Within optB88-vdW//rev-vdW-DF2, the reaction Ru(CH3)Cp(CO)2* → Ru(CH2)Cp(CO)2* + H* on Ru(0001) (remark: the same calculation in rev-vdW-DF2 missed its lab check; it probably has a faster way to split) is found to have a barrier height from the adsorbed reactant to the transition state of 0.40 eV and an energy of the activated complex relative to the reactant in the gas phase of -2.24 eV.
Within optB88-vdW//rev-vdW-DF2, the reaction RhCp(CO)2* → Rh(cyclo[CCHCHCHCH])(CO)2* + H* on Rh(111) (remark: the same calculation in rev-vdW-DF2 missed its lab check; it probably has a faster way to split) is found to have a barrier height from the adsorbed reactant to the transition state of 0.75 eV and an energy of the activated complex relative to the reactant in the gas phase of -2.43 eV.
the reaction Ti(N(CH3)2)2Cl2* → Ti(N(CH3)2)2Cl* + Cl* on Al-terminated γ-TiAl(110) was studied in r2SCAN+rVV10//rev-vdW-DF2 (remark: the same calculation in rev-vdW-DF2 missed its lab check; the slab's lower magnetic state isn't used), where its barrier height from the adsorbed reactant to the transition state equals 0.64 eV and its energy of the activated complex relative to the reactant in the gas phase equals -1.87 eV.
Within optB88-vdW//rev-vdW-DF2, the reaction Si(CH3)(OCH(CH2N(CH3)2)(CH3))* → dmap* + SiCH3* on Ni(111) (dmap: 1-dimethylamino-2-propoxide) (remark: the same calculation in rev-vdW-DF2 missed its lab check) is found to have a barrier height from the adsorbed reactant to the transition state of 0.92 eV.
the elementary step chain-C6* → CCCC* + C2* over Mo(321) (chain-C6: a chain of bare carbon atoms) was studied in optB88-vdW//rev-vdW-DF2 (remark: the same calculation in rev-vdW-DF2 missed its lab check; further bonds break past the saddle), where its barrier height from the adsorbed reactant to the transition state equals 0.49 eV.
the reaction BHCl* → BCl* + H* on Ir(111) was studied in optB88-vdW//rev-vdW-DF2 (remark: the same calculation in rev-vdW-DF2 missed its lab check; the saddle is mainly another motion than the bond's breaking), where its barrier height from the adsorbed reactant to the transition state equals 0.16 eV.
Within RPBE//rev-vdW-DF2, the reaction Al(C2H5)2(EtCp)* → Al(C2H5)2* + (EtCp)* on Al/Ir-terminated IrAl(110) is found to have a barrier height from the adsorbed reactant to the transition state of 0.67 eV and an energy of the activated complex relative to the reactant in the gas phase of -0.28 eV.
the surface step cyclo[CH(SiCl3)CHCHCHCH]* → cyclo[CH(SiCl2)CHCHCHCH]* + Cl* on the Ni-terminated δ-Ni2Si(100) surface, axes b < a < c was studied in RPBE//rev-vdW-DF2 (remark: the barrier may be too low, as DFT didn't follow the whole path), where its barrier height from the adsorbed reactant to the transition state equals 1.76 eV and its energy of the activated complex relative to the reactant in the gas phase equals 0.95 eV.